Crystal; Symmetry; Case; Functional; Remark; Isotropic ¹⁹F hyperfine coupling a [MHz]; Axial ¹⁹F hyperfine coupling b (A∥ = a + 2b) [MHz]
ordered Hf0.5Zr0.5O2; Pc, No. 7; fluorine–gallium complex (FO–GaHf), polar orthorhombic phase, Hf and Zr in alternate (001) planes, charge -1, spin 1/2, on the O site with 2 Hf and 1 Zr at a mean 2.11 Å, about C1 symmetry, nucleus: F with 1 Hf at 2.07 Å and 1 Zr at 2.20 Å, part of the defect, 2.54 Å from the atom with the most spin; DFT-HSE06; "this charge is never the stable one; in a test radical the isotropic part was over 25% off the all-electron value"; 301; 29.0